[OFR2] CoPd4NiSn2 in #38: near-Fermi-level density of states (DOS, window half-width ≈ 0.2 eV) = 0.612 states/eV per atom, spin polarization near the Fermi level = -30.92 %, maximum local spin moment = 1.558 μ_B
[DFT (PBEsol)] Hf3Pb in #63: near-Fermi-level density of states (DOS, window half-width ≈ 0.2 eV) = 0.782 states/eV per atom
[DFT-LDA] Co2Pt2PdNi in #99: near-Fermi-level density of states (DOS, window half-width ≈ 0.2 eV) = 1.172 states/eV per atom, spin polarization near the Fermi level = -53.25 %, maximum local spin moment = 1.855 μ_B
[r2SCAN+rVV10] Ti2NiZn5 in I4/mmm, +0.5% biaxial strain in the (110) plane: near-Fermi-level density of states (DOS, window half-width ≈ 0.2 eV) = 0.649 states/eV per atom, strain-induced change in total energy = 0.263 meV per atom, mean in-plane normal stress in the tension-positive convention = 0.573 GPa
[DFT (PBEsol)] AuSn4InSb4 in #3, uniaxially strained by -1.5% along [001] (remark: doubtful): near-Fermi-level density of states (DOS, window half-width ≈ 0.2 eV) = 0.490 states/eV per atom
[DFT (PBEsol)] BaAgIn6 in #123: near-Fermi-level density of states (DOS, window half-width ≈ 0.2 eV) = 0.277 states/eV per atom
[hybrid DFT (HSE06)] La3Pt2CuIn3 in #189: near-Fermi-level density of states (DOS, window half-width ≈ 0.2 eV) = 0.469 states/eV per atom
[hybrid DFT (HSE06)] Pt2Ge3Se5 in #166, P = 6 GPa (remark: doubtful): near-Fermi-level density of states (DOS, window half-width ≈ 0.2 eV) = 0.331 states/eV per atom
[hybrid DFT (HSE06)] CaIrInSn in #36, P = 2 GPa: near-Fermi-level density of states (DOS, window half-width ≈ 0.2 eV) = 0.376 states/eV per atom
[WC] Zr2MoGe2 in #127 (remark: doubtful: the k-mesh, or the interpolation on it, may be too coarse): near-Fermi-level density of states (DOS, window half-width ≈ 0.2 eV) = 0.294 states/eV per atom
[r2SCAN+rVV10] Hf4SiC5 in R3m: near-Fermi-level density of states (DOS, window half-width ≈ 0.2 eV) = 0.494 states/eV per atom
[r2SCAN+rVV10] VCu in #221: near-Fermi-level density of states (DOS, window half-width ≈ 0.2 eV) = 0.773 states/eV per atom, avg. Fermi velocity vF = 2.191 10⁵ m/s
[DFT (r2SCAN)] Ir2B3 in P63/mmc, on the lattice of Co2B3: near-Fermi-level density of states (DOS, window half-width ≈ 0.2 eV) = 0.203 states/eV per atom
[AM05] EuCu2Si2 in #139, P = 16 GPa: near-Fermi-level density of states (DOS, window half-width ≈ 0.2 eV) = 0.944 states/eV per atom, spin polarization near the Fermi level = 69.79 %, maximum local spin moment = 6.440 μ_B
[DFT (r2SCAN)] V in Im-3m, +1% biaxial strain in the (111) plane: near-Fermi-level density of states (DOS, window half-width ≈ 0.2 eV) = 1.680 states/eV per atom, avg. Fermi velocity vF = 4.116 10⁵ m/s, strain-induced change in total energy = 0.335 meV per atom, mean in-plane normal stress in the tension-positive convention = 0.227 GPa
[rev-vdW-DF2] Pt5Sn2 in #123, +2% [110] uniaxial strain, lateral dimensions fixed: near-Fermi-level density of states (DOS, window half-width ≈ 0.2 eV) = 0.216 states/eV per atom
[DFT (r2SCAN)] Ti5Co4Al in #123, ε_biax = -2% in the (110) plane (remark: doubtful): near-Fermi-level density of states (DOS, window half-width ≈ 0.2 eV) = 0.668 states/eV per atom, spin polarization near the Fermi level = 42.30 %
[BEEF-vdW] Cd4SnSe5 in I4/mmm, +1.5% uniaxial strain along [110], other dimensions held: near-Fermi-level density of states (DOS, window half-width ≈ 0.2 eV) = 0.153 states/eV per atom, strain-induced change in total energy = 1.164 meV per atom, σ_uniaxial (tensile > 0) = 1.234 GPa
[DFT (PBEsol)] γ′-NbCo3: near-Fermi-level density of states (DOS, window half-width ≈ 0.2 eV) = 0.937 states/eV per atom, avg. Fermi velocity vF = 2.697 10⁵ m/s
[TM] Cd2LaRh in #63, uniaxially strained by +2% along [010]: near-Fermi-level density of states (DOS, window half-width ≈ 0.2 eV) = 0.575 states/eV per atom
[r2SCAN+rVV10] SnInO4 in #119, ε_biax = -1.2% in the (110) plane: near-Fermi-level density of states (DOS, window half-width ≈ 0.2 eV) = 1.074 states/eV per atom
[DFT-LDA] Ge3SSe3Te2 in P3m1, -1.2% biaxial strain in the (0001) plane: near-Fermi-level density of states (DOS, window half-width ≈ 0.2 eV) = 0.530 states/eV per atom
[DFT (PBEsol)] Hf2Mn in #12, keeping the Hf2Mo lattice: near-Fermi-level density of states (DOS, window half-width ≈ 0.2 eV) = 1.220 states/eV per atom, spin polarization near the Fermi level = 7.65 %, maximum local spin moment = 0.417 μ_B
[LDA (VWN)] Pd3CuIn2 in P3m1 (remark: doubtful): near-Fermi-level density of states (DOS, window half-width ≈ 0.2 eV) = 0.417 states/eV per atom